compound  symmetry  system  method  remark  result
(0001)-oriented In2Ti5N4 surface  R-3m  -  RPBE  -  barrier to splitting gaseous H2 in RPBE 1.32 eV; transition-state energy for splitting H2 in RPBE 1.32 eV; energy of H2's fragments side by side in RPBE 0.73 eV
(0001)-oriented Ti2InN MAX phase surface  -  -  RPBE  -  barrier to splitting gaseous H2 in RPBE 0.20 eV; transition-state energy for splitting H2 in RPBE 0.20 eV; energy of H2's fragments side by side in RPBE -2.44 eV
CoNi2Cu2  R-3m  (0001) surface  RPBE  on (0001), nearest to Cu  barrier to splitting gaseous H2 in RPBE 0.75 eV; transition-state energy for splitting H2 in RPBE 0.75 eV; energy of H2's fragments side by side in RPBE 0.19 eV
NbVIn2C  R3m  (0001) surface  RPBE  -  barrier to splitting gaseous H2 in RPBE 1.08 eV; transition-state energy for splitting H2 in RPBE 1.08 eV; energy of H2's fragments side by side in RPBE 0.46 eV
(1 3 1)-oriented LaNiGe2 surface  Cmcm  -  RPBE  -  barrier to splitting gaseous H2 in RPBE 0.12 eV; barrier to splitting adsorbed H2 in RPBE 0.23 eV; transition-state energy for splitting H2 in RPBE 0.12 eV; adsorption energy of whole H2 in RPBE -0.11 eV; energy of H2's fragments side by side in RPBE -0.02 eV
Cu5Ga  P-62m  (0001) surface  RPBE  on the Cu side of (0001), nearest to Cu  barrier to splitting gaseous H2 in RPBE 0.61 eV; transition-state energy for splitting H2 in RPBE 0.61 eV; energy of H2's fragments side by side in RPBE -0.07 eV
Zr4In5N3  P-3m1  (0001) surface  RPBE  -  barrier to splitting gaseous H2 in RPBE 1.86 eV; transition-state energy for splitting H2 in RPBE 1.86 eV; energy of H2's fragments side by side in RPBE 1.75 eV
AcMg2Pd2  I4/mmm  (112) surface  RPBE  -  barrier to splitting gaseous H2 in RPBE 0.56 eV; transition-state energy for splitting H2 in RPBE 0.56 eV; energy of H2's fragments side by side in RPBE -0.12 eV
(1 1 2)-oriented LaCuGa3 surface  I4mm  -  RPBE  -  barrier to splitting gaseous H2 in RPBE 0.69 eV; transition-state energy for splitting H2 in RPBE 0.69 eV; energy of H2's fragments side by side in RPBE -0.13 eV
Rh3PbGe2  P21/c  (100) surface  RPBE  on (100), nearest to Rh  barrier to splitting gaseous H2 in RPBE 0.38 eV; transition-state energy for splitting H2 in RPBE 0.38 eV; energy of H2's fragments side by side in RPBE 0.08 eV